Computed values

Formula  Symmetry  System  Theory  Mean absorption cross section per unit volume of a small sphere in water at wavelengths from 400 to 700 nm [μm² per μm³]  Mean absorption cross section per unit volume of a small sphere in water at wavelengths from 700 to 1350 nm [μm² per μm³]  ⟨ε2^inter⟩ (λ = 800–2500 nm)
CaPt2Ga2  I4/mmm  wavelength: 633, thickness: 10  GGA-PBEsol  26.2  4.1  33.5